HISS+SOC predicts that the Hf-Ta-V compound HfTaV (#74) has a calculated Eg of 0.00 eV.